Simulation summary

## pseudomorphic Fe on monolayer h-BN, 3 monolayers
r2SCAN+rVV10 results
work function, φ: 5.28 eV
minimum first-layer–substrate N distance: 2.18 Å
first-layer Bader charge per atom: 0.13 e
abs(ms) per atom in the topmost layer, Hirshfeld partitioning: 2.84 Bohr magnetons
top-layer εd relative to EF: -1.06 eV

## N-covered Cu(110) at a coverage of 5.6 N atoms/nm², starting from the clean surface, 0.72 nm² cell
rev-vdW-DF2//r2SCAN+rVV10 results
remark: a rebuilt layer, which a real surface needn't reach; r2SCAN+rVV10 missed its lab check on level shifts
E_vac − EF: 5.33 eV
ΔWF vs. unmodified surface: 0.60 eV